Calculated properties

1. CdCuAg<sub>4</sub> (space group C2/m, monoclinic): PET-MAD-S 1.6 (machine-learned potential) (remark: without LO-TO splitting) highest zone-center phonon 172 cm-1
2. TiPt<sub>2</sub>SSe<sub>5</sub> (space group P3m1, trigonal): r2SCAN+rVV10 volume 21.4 Å³/atom
3. Cd<sub>2</sub>HgSnS<sub>4</sub> (space group Pmm2, orthorhombic): WC formation energy -0.43 eV/atom
4. Sc<sub>3</sub>Pd<sub>2</sub>Ga<sub>3</sub>Si (space group P-62m, hexagonal): PET-OMAD-S (machine-learned potential) elastic constant C44 52.17 GPa, Poisson's ratio (Hill average) 0.300, longitudinal speed of sound in a polycrystal 5.131 km/s, transverse speed of sound in a polycrystal 2.741 km/s, elastic Debye temperature 355.0 K
5. MgPb<sub>2</sub>S<sub>3</sub> (space group Immm, orthorhombic): DFT (LDA) (remark: doubtful: it includes the strain energy of another functional's geometry) formation energy -0.87 eV/atom
6. LaAgOSe (space group P4/nmm), +1% uniaxial strain along [001]: DFT-r2SCAN mean transverse strain -0.248 %
7. TiCuZnSn (space group Pmmm, orthorhombic): optB88-vdW volume 16.3 Å³/atom
8. Sr2ZnCd3Ge2Si2 (space group C2): DFT-PBEsol density of states within about 0.4 eV of the Fermi level 0.293 states/eV per atom, highest zone-centre vibration of the computed cell 332.4 cm⁻¹